DFT results

At the r²SCAN-D4//ωB97X-D3(BJ) level, the gas-phase dissociative electron attachment e⁻ + SiCl2(OSiH3) → SiCl(OSiH3) + Cl⁻ (remark: not checked against measurements) shows a thermodynamic threshold (T = 0 K) of -0.48 eV.
According to ωB97M-V//ωB97X-D3(BJ), electron-impact polar dissociation of Ti(NH₃) gas to Ti⁻ + NH₃⁺ (remark: not checked against measurements) has a thermodynamic threshold (T = 0 K) of 10.68 eV.
According to ωB97M-V//ωB97X-D3(BJ), the gas-phase dissociative ionization e⁻ + B(NHMe)3 → B(NHMe)2⁺ + NHMe + 2 e⁻ (remark: not checked against measurements) has a thermodynamic threshold (T = 0 K) of 10.35 eV.
At the CCSD(T)//ωB97X-D3(BJ) level, the gas-phase dissociative ionization e⁻ + Si(iPr)Cl3 → Si(iPr)Cl2⁺ + Cl + 2 e⁻ (remark: not checked against measurements) shows a thermodynamic threshold (T = 0 K) of 11.90 eV.
At the PBE0-D3(BJ)//ωB97X-D3(BJ) level, the gas-phase EI fragmentation pathway SnCl(NH₂)₂ + e⁻ → Sn(NH₂)₂ + Cl⁺ + 2e⁻ (remark: not checked against measurements) shows a thermodynamic threshold (T = 0 K) of 15.15 eV.
At the CCSD(T)//ωB97X-D3(BJ) level, the gas-phase ion-pair formation e⁻ + InEt → In⁺ + C2H5⁻ + e⁻ (remark: not checked against measurements) shows a thermodynamic threshold (T = 0 K) of 7.93 eV.
At the ωB97M-V//ωB97X-D3(BJ) level, the gas-phase dissociative ionization e⁻ + ReO(NMe2) → Re(NMe2)⁺ + O + 2 e⁻ (remark: not checked against measurements; a ground state's spin is unsure) shows a thermodynamic threshold (T = 0 K) of 13.70 eV.
According to B2GP-PLYP-D3(BJ)//ωB97X-D3(BJ), the gas-phase dissociative electron attachment e⁻ + Pt(acac) → Pt⁻ + acac (acac: acetylacetonato) (remark: not checked against measurements) has a thermodynamic threshold (T = 0 K) of 0.99 eV.
According to B2GP-PLYP-D3(BJ)//ωB97X-D3(BJ), the formation of the SbOF₂⁺/F⁻ ion pair in electron collisions with free SbOF₃ molecules (remark: not checked against measurements; a ground state's spin is unsure) has a thermodynamic threshold (T = 0 K) of 11.47 eV.
According to ωB97M-V//ωB97X-D3(BJ), W(OH)⁺ formation from gas-phase WO(OH) (e⁻ + WO(OH) → W(OH)⁺ + O + 2e⁻) (remark: not checked against measurements) has a thermodynamic threshold (T = 0 K) of 14.93 eV.
According to CCSD(T)//ωB97X-D3(BJ), the gas-phase dissociative electron attachment e⁻ + WF4 → WF3⁻ + F (remark: not checked against measurements) has a thermodynamic threshold (T = 0 K) of 4.14 eV.
At the ωB97M-V//ωB97X-D3(BJ) level, the gas-phase dissociative ionization e⁻ + HfF2(NH3) → HfF(NH3) + F⁺ + 2 e⁻ (remark: not checked against measurements; the spin-orbit correction may lower a closed shell slightly too much) shows a thermodynamic threshold (T = 0 K) of 24.14 eV.
According to r²SCAN-D4//ωB97X-D3(BJ), the gas-phase dissociative electron attachment e⁻ + SnMeCl2 → SnMeCl⁻ + Cl (remark: not checked against measurements) has a thermodynamic threshold (T = 0 K) of 1.43 eV.
According to B2GP-PLYP-D3(BJ)//ωB97X-D3(BJ), the gas-phase EI fragmentation pathway SiCl₃(OCH₂CF₃) + e⁻ → SiCl₂(OCH₂CF₃) + Cl⁺ + 2e⁻ (remark: not checked against measurements) has a thermodynamic threshold (T = 0 K) of 17.60 eV.
According to ωB97M-V//ωB97X-D3(BJ), the gas-phase dissociative ionization e⁻ + Si(iBu)F3 → SiF3⁺ + iBu + 2 e⁻ (remark: not checked against measurements) has a thermodynamic threshold (T = 0 K) of 13.30 eV.
According to ωB97M-V//ωB97X-D3(BJ), the gas-phase reaction e + MoF → Mo⁺ + F + 2e (remark: not checked against measurements) has a thermodynamic threshold (T = 0 K) of 11.77 eV.
At the r²SCAN-D4//ωB97X-D3(BJ) level, the gas-phase ion-pair formation e⁻ + GaMe3(AsH3) → GaMe3⁻ + AsH3⁺ + e⁻ (remark: not checked against measurements) shows a thermodynamic threshold (T = 0 K) of 10.01 eV.
According to PBE0-D3(BJ)//ωB97X-D3(BJ), gas-phase SiCl₃⁺ production via e⁻ + Si₂HCl₅ → SiCl₃⁺ + SiHCl₂ + 2e⁻ (parent molecule: pentachlorodisilane) (remark: not checked against measurements) has a thermodynamic threshold (T = 0 K) of 11.10 eV.
At the PBE0-D3(BJ)//ωB97X-D3(BJ) level, the gas-phase dissociative electron attachment e⁻ + BH2(NHMe) → BH(NHMe)⁻ + H (remark: not checked against measurements) shows a thermodynamic threshold (T = 0 K) of 4.49 eV.
According to r²SCAN-D4//ωB97X-D3(BJ), gas-phase RuCl₂⁺ production via e⁻ + RuCl₂(NH₂) → RuCl₂⁺ + NH₂ + 2e⁻ (remark: not checked against measurements) has a thermodynamic threshold (T = 0 K) of 11.71 eV.
At the r²SCAN-D4//ωB97X-D3(BJ) level, the gas-phase ion-pair formation e⁻ + MgMe(OH) → MgMe⁺ + OH⁻ + e⁻ (remark: not checked against measurements) shows a thermodynamic threshold (T = 0 K) of 9.66 eV.
According to CCSD(T)//ωB97X-D3(BJ), Te(CF₃)⁺ formation from gas-phase Te(CF₃)Cl (e⁻ + Te(CF₃)Cl → Te(CF₃)⁺ + Cl + 2e⁻) (remark: not checked against measurements) has a thermodynamic threshold (T = 0 K) of 11.75 eV.
At the ωB97M-V//ωB97X-D3(BJ) level, the gas-phase dissociative electron attachment e⁻ + Ge(OH)(dmamp) → Ge(dmamp) + OH⁻ (dmamp: 1-dimethylamino-2-methyl-2-propoxo) (remark: not checked against measurements) shows a thermodynamic threshold (T = 0 K) of 2.76 eV.
According to CCSD(T)//ωB97X-D3(BJ), F⁻ production by DEA to gas-phase AsFBr₂ with AsBr₂ as the neutral fragment (remark: not checked against measurements) has a thermodynamic threshold (T = 0 K) of 1.10 eV.